Within r2SCAN, AgGa4Bi (C2/m) is found to have an absorptive part of the interband relative permittivity at 0.5 eV of 101, an absorptive part of the interband relative permittivity at 0.75 eV of 89, an absorptive part of the interband relative permittivity at 1 eV of 73, an absorptive part of the interband relative permittivity at 1.25 eV of 65, an absorptive part of the interband relative permittivity at 1.5 eV of 52 and an absorptive part of the interband relative permittivity at 2 eV of 36.
Within r2SCAN, Sr2NiPdP2 (P-6m2) is found to have a plasma energy of 4.49 eV, a r.m.s. Fermi speed of 5.39 ×10⁵ m/s, a ρ·λ of 16.1 ×10⁻¹⁶ Ω m², a ħω_p,min of 0.49 eV, a ħω_p (max) of 5.49 eV and a ρλ along the most favorable axis of 10.9 ×10⁻¹⁶ Ω m².